compound, symmetry, system, experimental value, method, remark, work function [eV]
β-Co, -, "(111) face, thickness t = 18.0 Å", "Co (fcc, Fm-3m): work function = 5 eV", DFT-LDA, -, 5.22
PtPd2, I4/mmm, "(001) surface, 5.9 Å film", -, DFT (PBE), -, 5.08
hexagonal ThCu2, P6/mmm, "(10-11) face, thickness t = 10.1 Å", -, r2SCAN meta-GGA, -, 3.14
rhombohedral HfNbC2, R-3m, "(11-20) face, thickness t = 4.8 Å", -, DFT (PBEsol), -, 3.91
Ti, Fm-3m, "(001) surface, 8.2 Å film", Ti (P63/mmc): work function = 4.33 eV (approximate), WC, -, 4.06
fluorite-type TiH2, -, "(110) face, thickness t = 7.7 Å", -, DFT (PBEsol), -, 3.23
orthorhombic FeTeS, Pmn21, "(010) face, thickness t = 9.6 Å", -, DFT (PBE), doubtful, 4.79
alpha-NiS, P63/mmc, "(11-20) face, thickness t = 6.8 Å", -, DFT (PBEsol), -, 4.99
Li3LaBi2, -, "(10-10)-cut slab, t ≈ 12 Å, outermost Li atoms replaced with Cu", -, RPBE, -, 3.96
BaSn5, -, "(11-20)-cut slab, t ≈ 8 Å, outermost Sn atoms replaced with Pb", -, r2SCAN meta-GGA, -, 3.61
Ti3Se4, P63/m, "(0001) surface, 8.9 Å film", -, DFT (PBE), -, 4.48
Na3Sn, -, "(100)-cut slab, t ≈ 10 Å, outermost Na atoms replaced with La", -, r2SCAN+D3(BJ)+SOC, -, 2.92
WC-type MoN, P-6m2, "(11-20) surface, 5.7 Å film", MoN (phase not stated): work function = 5.33 eV (capacitor top electrode material), DFT (PBEsol), -, 4.49
rhombohedral MgSiP2, R-3m, "(10-10) face, thickness t = 7.1 Å", -, r2SCAN meta-GGA, -, 4.83
monoclinic TiW4, C2/m, "(110) face, thickness t = 8.4 Å", -, PW91, -, 3.95
tetragonal MgPbO2, P4/nmm, "(100) face, thickness t = 4.8 Å", -, DFT (PBE), -, 4.17
hexagonal HfZr, P-6m2, "(11-20) face, thickness t = 7.9 Å", -, DFT (PBE), -, 2.58
trigonal NbSSe, P-3m1, "two-dimensional (2D) nanosheet, 2 layers thick", -, vdW-DF-cx, -, 5.74
rhombohedral CuCrSe2, R3m, "(11-20) face, thickness t = 3.7 Å", -, vdW-DF2, -, 5.09
TiSi, Cmmm, "(010) surface, 12.5 Å film", -, DFT (PBE), -, 3.56
HfTiN, Cmmm, "(010) surface, 11.2 Å film", -, r2SCAN meta-GGA, -, 3.61
4H-Ag, P63/mmc, "(0001) face, thickness t = 7.0 Å", Ag (Fm-3m): work function = 4.64 eV, DFT (PBEsol), "doubtful: the k-mesh, or the interpolation on it, may be too coarse", 4.62
Heusler MnCo2Ge, -, "(110) face, thickness t = 8.0 Å", -, DFT (PBEsol), -, 4.76
NiAs-type AuSn, -, "(10-10) face, thickness t = 15.0 Å", -, DFT (PBE), -, 4.17
monoclinic RuIr6, C2/m, "(100) face, thickness t = 8.5 Å", -, DFT (PBEsol), -, 5.21
oP10-FeB4, -, "(010) face, thickness t = 10.5 Å", -, r2SCAN+rVV10, "doubtful: the cells may be in different spin or electronic states, so their differences needn't come from the stated change", 5.90
monoclinic Sc4AlN5, C2/m, "(100) face, thickness t = 4.5 Å", -, DFT (PBE), -, 3.50
monoclinic NbWS4, Cm, "two-dimensional (2D) nanosheet, 1 ML", -, PBE+D3(BJ), -, 5.84
PdNi5, C2/m, "(100) surface, 3.8 Å film", -, r2SCAN meta-GGA, -, 4.22
ZrSi2, Cmcm, "(001) surface, 3.7 Å film", ZrSi2 (Cmcm): work function = 3.8 eV (298 K), DFT (PBEsol), -, 4.22
hexagonal HfMoN2, P-6m2, "(11-20) face, thickness t = 4.4 Å", -, DFT (PBEsol), -, 3.94
monoclinic W2MoSi6, C2/m, "(100) face, thickness t = 5.9 Å", -, DFT (PBEsol), -, 4.97